According to r2SCAN, an In_Sn center in Ba3HfSn2O9 (P-3m1) (1 in 6) (remark: doubtful) has a total magnetization of the cell of 1 μ_B.
According to mBEEF, a Ge_W center in SrWO4 (strontium tungsten oxide) (C2/c) (1 in 4) has a total magnetization of the cell of 2 μ_B and a largest on-site spin moment of 0.620 μ_B.
At the PBEsol+U level, a Ge_Bi center in ZnBi2O4 (C2/m) (1 in 8) shows a total magnetization of the cell of 0.999 μ_B and a largest on-site spin moment of 0.314 μ_B.
According to TASK, Fe substituting for Se (site 1 of 2) in gamma-InSe (R3m) (1 in 14) has a total magnetization of the cell of 4 μ_B and a largest on-site spin moment of 3.448 μ_B.
At the r2SCAN level, a Pt_Rh center in RhBO3 (R-3c) (1 in 8) shows a total magnetization of the cell of 0.999 μ_B and a largest on-site spin moment of 0.495 μ_B.
At the r2SCAN level, K at the Rb position in trigonal Rb₂RhF₆ (P-3m1, No. 164) (substitution level 1/6) shows a total magnetization of the cell of 3 μ_B and a largest on-site spin moment of 0.650 μ_B.
According to r2SCAN, an Al_Nb center in fergusonite yttrium orthoniobate (C2/c) (1 in 4) has a total magnetization of the cell of 2 μ_B and a largest on-site spin moment of 0.650 μ_B.
At the rSCAN level, a V_As^{×} center in IrAsTe (Pmn2_1) (24-atom cell) (remark: doubtful) shows a total magnetization of the cell of 0.073 μ_B and a largest on-site spin moment of 0.023 μ_B.